crystal  symmetry  case  functional  remark  result
monoclinic HfO2  P21/c  Mg on Hf's site next to Sc on Hf's site, charge 0, spin 1/2, about C1 symmetry, nucleus: O with 1 O at 1.33 Å, 1 Sc at 2.28 Å, 1 Hf at 2.30 Å and 1 Mg at 2.44 Å, with the most spin  DD-PBE0 on HSE06 geometries  the sign means little, as η is near 1  quadrupole coupling eQVzz/h of ¹⁷O -14.2 MHz
monoclinic ZrO2  P21/c  Ge on Zr's site next to a vacancy of O, charge -1, spin 1/2, on the O site with 3 Zr at a mean 2.09 Å, about C1 symmetry, nucleus: O with 3 Zr at 2.07 to 2.13 Å, 2.69 Å from the atom with the most spin  r2SCAN on HSE06 geometries  -  quadrupole coupling eQVzz/h of ¹⁷O 0.83 MHz; net spin on the atom (in its Voronoi cell) 0.031 electrons
ordered Hf₀.₅Zr₀.₅O₂  Pc  titanium–scandium complex (Ti_Hf–Sc_Hf), polar orthorhombic phase, Hf and Zr in alternate (001) planes, charge 0, spin 1/2, about C1 symmetry, nucleus: O with 1 Sc at 2.16 Å, 1 Ti at 2.16 Å, 1 Zr at 2.28 Å and 2 O at 2.40 to 2.48 Å, with the most spin  r2SCAN on HSE06 geometries  a lower, rearranged state exists  quadrupole coupling eQVzz/h of ¹⁷O -11.5 MHz; net spin on the atom (in its Voronoi cell) 0.715 electrons
hafnon (HfSiO₄)  -  hydrogen–titanium complex (Hᵢ–Ti_Hf), charge 0, spin 1/2, about C1 symmetry, nucleus: O with 1 Si at 1.61 Å, 1 Ti at 2.09 Å and 1 Hf at 2.21 Å, 2.09 Å from the atom with the most spin  r2SCAN on HSE06 geometries  -  quadrupole coupling eQVzz/h of ¹⁷O 2.83 MHz; net spin on the atom (in its Voronoi cell) 0.022 electrons
beta-Ga₂O₃  C2/m  magnesium–carbon complex (Mg_Ga–C_O), charge 0, spin 1/2, on the O site with 3 Ga at a mean 1.91 Å and the Ga site with 6 O at a mean 2.00 Å, about C1 symmetry, nucleus: O with 3 Ga at 1.84 to 1.91 Å, 2.94 Å from the atom with the most spin  r2SCAN on HSE06 geometries  -  quadrupole coupling eQVzz/h of ¹⁷O 6.36 MHz; net spin on the atom (in its Voronoi cell) 0.027 electrons
MgO  Fm3̄m  rhodium substitutional on magnesium (Rh_Mg), charge 0, spin 1/2, about D4h symmetry, nucleus: O with 5 Mg at 1.98 to 2.09 Å and 1 Rh at 2.28 Å, 2.28 Å from the atom with the most spin, mean of 2 alike  r2SCAN on HSE06 geometries  -  quadrupole coupling eQVzz/h of ¹⁷O -1.09 MHz; net spin on the atom (in its Voronoi cell) 0.096 electrons
alpha-quartz SiO₂  -  interstitial iridium atom (Irᵢ), charge 0, spin 1/2, about C1 symmetry, nucleus: O with 2 Si at 1.63 to 2.03 Å and 1 Ir at 1.97 Å, 1.97 Å from the atom with the most spin  DD-PBE0 on HSE06 geometries  the sign means little, as η is near 1  quadrupole coupling eQVzz/h of ¹⁷O 5.40 MHz
rutile TiO2  P42/mnm  Os on Ti's site, charge 0, spin 1, about D2h symmetry, nucleus: O with 3 Ti at 1.90 to 1.99 Å, 5.39 Å from the atom with the most spin, mean of 4 alike  HSE06  the sign means little, as η is near 1  quadrupole coupling eQVzz/h of ¹⁷O 1.71 MHz; field-gradient asymmetry η 0.94
ZnGaInO₄  P2/m  tungsten substitutional on indium (W_In), Ga and Zn ordered in rows, charge +1, spin 1, on the In site with 6 O at a mean 2.19 Å, about C2h symmetry, nucleus: O with 1 Ga at 1.96 Å and 3 In at 2.19 to 2.23 Å, 3.94 Å from the atom with the most spin, mean of 4 alike  r2SCAN on HSE06 geometries  sensitive to the k-mesh  quadrupole coupling eQVzz/h of ¹⁷O -1.33 MHz; net spin on the atom (in its Voronoi cell) 0.005 electrons
α-Al₂O₃  R3̄c  zinc–chlorine complex (Zn_Al–Cl_O), charge +1, spin 1/2, about C1 symmetry, nucleus: O with 3 Al at 1.87 to 2.03 Å, with the most spin  r2SCAN on HSE06 geometries  -  quadrupole coupling eQVzz/h of ¹⁷O -10.3 MHz; net spin on the atom (in its Voronoi cell) 0.660 electrons
bixbyite Y₂O₃  -  vacancy–zirconium complex (V_O–Zr_Y), charge 0, spin 1/2, on the Y site with 6 O at a mean 2.28 Å, about C1 symmetry, nucleus: O with 4 Y at 2.23 to 2.30 Å, 4.28 Å from the atom with the most spin  r2SCAN on HSE06 geometries  -  quadrupole coupling eQVzz/h of ¹⁷O -0.88 MHz; net spin on the atom (in its Voronoi cell) 0.042 electrons
hexagonal La2O3  P-3m1  Hf on La's site next to a vacancy of O, charge -3, spin 1, on the O site with 4 La at a mean 2.39 Å, about Cs symmetry, nucleus: O with 1 Hf at 2.04 Å and 3 La at 2.43 to 2.61 Å, 2.61 Å from the atom with the most spin  HSE06  the ground state is unsure; the sign means little, as η is near 1  quadrupole coupling eQVzz/h of ¹⁷O -1.00 MHz; field-gradient asymmetry η 0.90